[LAK on r2SCAN geometries] amorphous phase of InGaZnO4 (270 K/ps quench), H atom (neighbours Zn at 1.55 Å (which has 2 O); nearest O at 2.62 and 2.65 Å) at interstitial H (charge -1; as H on metal; nearest metals Zn at 1.6 Å, Ga at 2.4 Å, Ga at 2.6 Å, Zn at 3.3 Å and Zn at 3.4 Å) (remark: such values missed their lab check, which had only other elements; a learned potential made the glass; usually not the lowest form at this charge; includes a lasting rearrangement of the glass): quadrupole coupling C_Q of ²H = 0.069 MHz, field-gradient asymmetry η = 0.13